Computed values

Q: What does MACE-MPA-0 (machine-learned potential) give for Pd4Ni4SnGe3 (Fmm2)?
A: The formation energy per atom is -0.41 eV/atom.

Task: estimate the optPBE-vdW result for Ta$_{2}$CrMn$_{3}$ (R$\bar{3}$m, No. 166) (remark: doubtful: it includes the strain energy of another functional's geometry).
Answer: formation energy per atom -0.20 eV/atom

Q: What does DFT-LDA give for FeCo$_{6}$Ni$_{2}$ (Immm, No. 71) (remark: doubtful: it includes the strain energy of another functional's geometry)?
A: The formation energy per atom is 0.07 eV/atom.

Task: estimate the r2SCAN+D3(BJ) result for BaAl2S2Se2 (Cccm) (remark: doubtful: it includes the strain energy of another functional's geometry).
Answer: formation energy per atom -1.66 eV/atom

Q: What does SOGGA give for Ca$_{2}$CuNiSi$_{4}$ (Imm2, No. 44) (remark: doubtful: it includes the strain energy of another functional's geometry)?
A: The formation energy per atom is -0.50 eV/atom.

Task: estimate the GGA-PBEsol result for SnC$_{2}$Si$_{5}$ (P$\bar{4}$2m, No. 111).
Answer: formation energy per atom 0.35 eV/atom

Task: estimate the r²SCAN result for SrIr$_{2}$Ge$_{2}$ (I4/mmm, No. 139).
Answer: formation energy per atom -0.72 eV/atom

Q: What does r2SCAN+rVV10 give for MnCoSe2 (P-4m2) (remark: doubtful: it includes the strain energy of another functional's geometry)?
A: The formation energy per atom is -0.34 eV/atom.

Task: estimate the r2SCAN-L result for SrNiAs$_{2}$ (Cmcm, No. 63) (remark: doubtful: it includes the strain energy of another functional's geometry).
Answer: formation energy per atom -0.76 eV/atom

Q: What does PET-OMat-S+D3(BJ) (machine-learned potential) give for W$_{3}$Se$_{5}$Te (Cm, No. 8)?
A: The formation energy per atom is -0.47 eV/atom.

Q: What does DFT-LDA give for CuRuBr$_{6}$ (C2/m, No. 12) (remark: doubtful: it includes the strain energy of another functional's geometry)?
A: The formation energy per atom is -0.52 eV/atom.

Task: estimate the r²SCAN result for Al5N3As2 (C2).
Answer: formation energy per atom -0.98 eV/atom

Task: estimate the PET-OMAD-S (machine-learned potential) result for Lu$_{3}$Te$_{2}$SeH$_{3}$ (R32, No. 155).
Answer: formation energy per atom -1.06 eV/atom

Q: What does rev-vdW-DF2 give for Ba$_{2}$SrPd (Immm, No. 71) (remark: doubtful: it includes the strain energy of another functional's geometry)?
A: The formation energy per atom is -0.34 eV/atom.

Q: What does MACE-MPA-0 (machine-learned potential) give for Nb$_{3}$Mo$_{4}$ (R$\bar{3}$, No. 148)?
A: The formation energy per atom is -0.11 eV/atom.

Task: estimate the GGA-PBEsol result for Ag$_{2}$HgGeTe$_{4}$ (I$\bar{4}$2m, No. 121).
Answer: formation energy per atom -0.06 eV/atom

Q: What does r²SCAN give for Pb$_{2}$HgSnSe$_{4}$ (P2/m, No. 10)?
A: The formation energy per atom is -0.45 eV/atom.

Q: What does SevenNet-l3i5+D3(BJ) (machine-learned potential) give for calcium fluoride hydride (CaHF) (Pmc2$_{1}$, No. 26)?
A: The formation energy per atom is -2.30 eV/atom.

Q: What does r²SCAN give for La$_{3}$Zn$_{2}$ (I4/mmm, No. 139)?
A: The formation energy per atom is -0.27 eV/atom.

Task: estimate the HSE result for UGeO4 (I41/a) (remark: doubtful: it includes the strain energy of another functional's geometry).
Answer: formation energy per atom -2.64 eV/atom

Task: estimate the HSE06+D3(BJ) result for Li2IrI2Br4 (C2/m).
Answer: formation energy per atom -1.06 eV/atom

Task: estimate the PET-OMat-S (machine-learned potential) result for Y$_{4}$Ni$_{3}$Ga (Pmm2, No. 25).
Answer: formation energy per atom -0.48 eV/atom

Task: estimate the r²SCAN result for BaCaTe$_{4}$ (P4/nbm, No. 125).
Answer: formation energy per atom -1.32 eV/atom

Q: What does MACE-MPA-0 (machine-learned potential) give for Ti$_{4}$Nb$_{4}$Mo$_{4}$Co$_{3}$Cu (P$\bar{4}$3m, No. 215)?
A: The formation energy per atom is -0.13 eV/atom.